Ni$_3$VTe$_4$ (space group P$\bar{3}$m1, no. 164) was studied in r2SCAN, where its K$_0$ equals 62 GPa.
Within r2SCAN, Li3Ca2SbO6 (space group C2/m) is found to have a K$_0$ of 81 GPa.
Within r2SCAN, DyFeC$_2$ (space group Amm2, no. 38) is found to have a K$_0$ of 154 GPa.
Within r2SCAN, Pd6Tl2B (space group P4/mmm) is found to have a K$_0$ of 143 GPa.
calcium ferrite-type strontium indium oxide was studied in r2SCAN+rVV10, where its K$_0$ equals 151 GPa.
Within r2SCAN, Er$_2$RuIr$_3$ (space group P6$_3$/mmc, no. 194) is found to have a K$_0$ of 214 GPa.
KFeTi$_3$O$_8$ (space group Cm, no. 8) was studied in r2SCAN+U, where its K$_0$ equals 138 GPa.
NiP$_4$ (space group P2$_1$/c, no. 14) was studied in r2SCAN, where its K$_0$ equals 99 GPa.
Ba3S4I2 (space group C2/c) was studied in r2SCAN+rVV10, where its K$_0$ equals 34 GPa.
Within r2SCAN+rVV10, ordered Cd$_{0.8}$Zn$_{0.2}$S (space group I$\bar{4}$, no. 82) is found to have a K$_0$ of 66 GPa.
BaMgCrF$_7$ (space group P2$_1$/c, no. 14) was studied in r2SCAN+U, where its K$_0$ equals 64 GPa.
Hg$_2$ZnS$_3$ (space group Cmc2$_1$, no. 36) was studied in r2SCAN, where its K$_0$ equals 64 GPa.